First-principles data

## monoclinic Cs2Ge2Se5 (C2/c, monoclinic)
r2SCAN+rVV10 with independent particles and HSE06's gap, where absorption reaches 1 per μm results
photon energy at which the absorption coefficient reaches 1 μm⁻¹: 2.89 eV

## monoclinic Li6Zr4S11 (C2/m, monoclinic)
r2SCAN, of the electrons alone, at long wavelengths results
optical index n: 2.628
birefringence Δn: 0.434

## monoclinic BaPb3F12 (Cm, monoclinic)
G0W0 with spin-orbit coupling results
theoretical VBM–CBM gap: 5.02 eV

## BaLa2S4 (I-42d)
r2SCAN results
mean atomic volume: 25.8 Å³ per atom

## rhombohedral PbBi6Te10 (R-3m, rhombohedral)
HSE06+D3 results
theoretical VBM–CBM gap: 0.64 eV

## tetragonal YTiGe (P4/nmm, tetragonal)
a learned potential, Reuss's bound at 300 K, on a structure that the potential relaxed and DFT didn't results
MLIP-predicted bulk modulus (Reuss average) at 300 K: 93.2 GPa

## CsLiCl2 (P4/nmm)
r2SCAN results
mean atomic volume: 28.5 Å³ per atom

## La2TaON3 (I4mm)
PBEsol results
net spin moment: 0.00 μ_B/atom

## Li2Ca2Se3 (R-3m), temperature: 300, bands: hse06, carriers: holes, doping: 19
strained cells' levels (r2SCAN, without spin-orbit coupling) results
valence-band deformation potential: 2.4 eV

## CsRbPdP2 (Cmcm), element: Rb
r2SCAN+rVV10, harmonic results
RMS displacement of Rb along one axis at 298 K (r2SCAN+rVV10): 0.165 Å

## rhombohedral Ti5AlC3H (R3m, rhombohedral)
r2SCAN results
remark: the magnetic order is undecided
largest site-resolved magnetic moment: 0.21 Bohr magnetons
saturation magnetisation μ_0M_s: 0.07 T
absolute spin polarisation at the Fermi level: 26 %
E(lowest non-FM order) − E(FM): 0.0 meV per magnetic atom

## tetragonal FrUTaO6 (P4_1, tetragonal), ISPIN = 1
r2SCAN results
B_0: 83 GPa

## monoclinic phosphoryl nitride (Cc, monoclinic), wavelength: 532
at 532 nm, r2SCAN carried to HSE06's gap by Miller's rule results
largest effective nonlinear optical coefficient d_eff under phase matching at 532 nm: 1.74 pm/V
phase-matched figure of merit d_eff²/n³ at 532 nm: 0.58 pm²/V²
powder SHG coefficient at 532 nm: 2.21 pm/V
d_max (all polarizations parallel, 532 nm): 3.77 pm/V

## cubic AcAlO3 (Pm-3m, cubic)
HSE06 results
theoretical VBM–CBM gap: 5.60 eV

## monoclinic CaBiI (C2/m, monoclinic)
r2SCAN+rVV10 results
calculated density: 5.43 g/cm³
energy relative to competing phases: 160 meV per atom
E_coh: 3.14 eV/atom

## tetragonal SrSnP (P4/nmm, tetragonal)
optB86b-vdW results
calculated density: 4.65 g/cm³
energy relative to competing phases: -33 meV per atom
Fermi-level density of states: 0.29 per eV per atom

## trigonal Sr2SF2 (P-3m1, trigonal)
optB86b-vdW results
energy relative to competing phases: 26 meV per atom

## Na2CdO2 (Pbcn)
HSE06, on the structure from r2SCAN results
optical dielectric constant ε_∞ calculated with HSE06: 3.39

## Cs3Bi2Cl9 (P-3m1)
r2SCAN+rVV10 results
E_form: -1.79 eV/atom

## monoclinic BeAs2O6 (C2, monoclinic)
r2SCAN results
remark: without LO-TO splitting
highest-frequency Γ mode without LO–TO splitting: 980 cm⁻¹

## tetragonal calcium indium sulfide (I-4, tetragonal)
r2SCAN results
calculated density: 3.53 g/cm³
experiment: CaIn2S4 (spinel, Fd-3m): density = 4.1 g/cm³

## cubic AuTlPb (F-43m, cubic)
r2SCAN with the coupling to phonons results
γ (r2SCAN): 5.46 mJ/(mol K²)

## orthorhombic La2Au (Cmc2_1, orthorhombic)
r2SCAN results
E_form: -0.60 eV/atom

## tetragonal stannic selenide (P4_2/nmc, tetragonal), temperature: 300, bands: hse06, carriers: electrons, doping: 19
phonons at Γ and the response to a field (r2SCAN+rVV10) results
total (electronic + ionic) dielectric constant passed to AMSET: 11.4
effective PO phonon energy ħω_PO: 17 meV